DFT results

Compound; Functional; Remark; Thermochemical threshold energy at 0 K [eV]
gas-phase dissociative electron attachment e⁻ + GaMeEt → GaEt + CH3⁻; ωB97M-V//ωB97X-D3(BJ); not checked against measurements; 1.38
reaction CF₄(g) + e⁻ → CF₃⁺(g) + F⁻(g) + e⁻; ωB97M-V//ωB97X-D3(BJ); not checked against measurements; 11.17
the gas-phase dissociative ionization e⁻ + MnOBr2 → MnOBr + Br⁺ + 2 e⁻; PBE0-D3(BJ)//ωB97X-D3(BJ); not checked against measurements; 14.02
gas-phase dissociative electron attachment e⁻ + Mo(MeCp)(CO)(NO) → Mo(MeCp)(NO)⁻ + CO; r²SCAN-D4//ωB97X-D3(BJ); "not checked against measurements; the double hybrid and the other functionals disagree"; 1.08
e + Mo(OAc)₃ → OAc + Mo(OAc)₂+ + 2e (dissociative ionization, gas phase); PBE0-D3(BJ)//ωB97X-D3(BJ); not checked against measurements; 11.20
the gas-phase dissociative ionization e⁻ + SiF2 → SiF + F⁺ + 2 e⁻; ωB97M-V//ωB97X-D3(BJ); not checked against measurements; 24.10
electron-impact cracking of MoF₂ gas to MoF⁺ + F + 2e⁻; r²SCAN-D4//ωB97X-D3(BJ); not checked against measurements; 13.51
reaction PH₃(g) + e⁻ → PH₂⁺(g) + H⁻(g) + e⁻; PBE0-D3(BJ)//ωB97X-D3(BJ); not checked against measurements; 12.77